Computed values

Crystal & Space group & Case & Theory & Result \\
\hline
Ag3 Na1 Se2 & C2/m, #12 & - & r2SCAN & crystal density 6.18 g/cm^3; signed distance to the hull of all other phases (positive above) 26 meV/atom; E_coh per atom 2.88 eV/atom \\
TiTeI & C2/m & - & HSE06 & largest atomic magnetic moment 0.93 μ_B; Js 0.11 T; FM stabilisation energy against the most favourable competing order 0.0 meV per magnetic atom \\
ordered Cs0.5Rb1.5S & Pmc21, #26 & - & an optimally tuned hybrid (PBE-based, with a spin-orbit correction) & calculated difference between the minimum direct gap and the fundamental gap with the optimally tuned hybrid functional 0.00 eV \\
In2 Li3 Rh3 & Pn-3m, #224 & - & r2SCAN & crystal density 7.80 g/cm^3; signed distance to the hull of all other phases (positive above) -41 meV/atom; E_coh per atom 3.65 eV/atom; DOS at EF 0.26 per eV per atom \\
Cl6 Cr1 Pd1 & C2, #5 & - & r2SCAN+U+rVV10 & crystal density 3.39 g/cm^3; signed distance to the hull of all other phases (positive above) 19 meV/atom \\
Al1 Ca1 Ge1 H1 & P3m1, #156 & gap: HSE06, wavelength: 589, thickness: 500 & an independent-particle absorption spectrum (r2SCAN+rVV10, shifted to HSE06's gap) & calculated absorption onset relative to the band gap 0.78 eV; difference in optical absorption threshold between polarizations 0.01 eV; absorption coefficient at 589 nm 7.17 per μm; photovoltaic efficiency limit for an absorber thickness of 500 nm 12.7 %; n(589 nm) 4.32; Δn at 589 nm 0.388 \\
Ba4 Mg2 N2 O3 & P-3m1, #164 & - & r2SCAN & incompressibility 81 GPa \\
Cr3 Na1 S3 & P63/m, #176 & - & r2SCAN+rVV10 & magnetization M 0.00 Bohr magnetons per atom \\
N4 Th1 Ti2 & P21/m, #11 & - & r2SCAN & average volume per atom 13.1 Å^3/atom \\
Br5 Cl1 Rb2 Sn1 & Cm, #8 & - & vdW-DF3-opt2 & average volume per atom 32.2 Å^3/atom \\
Lu2 O5 Se1 & Cmc21, #36 & - & r2SCAN & magnetization M 0.00 Bohr magnetons per atom \\
Ca2 Cl2 Po1 & R-3m, #166 & - & rev-vdW-DF2 & average volume per atom 30.3 Å^3/atom \\
Eu2Lu4Zn3Al3 & I4/mmm & - & PBE & average volume per atom 23.2 Å^3/atom \\
As1 Lu1 Pd1 & F-43m, #216 & - & r2SCAN & average volume per atom 20.4 Å^3/atom \\
Fe9 Mg3 O24 Ti4 & P1, #1 & - & r2SCAN+U & E_f -2.35 eV/atom \\
Au4 Gd1 In3 & Im-3m, #229 & - & PBE & largest atomic magnetic moment 6.98 μ_B; Js 0.48 T; abs(P(EF)) 7 %; FM stabilisation energy against the most favourable competing order 22 meV per magnetic atom \\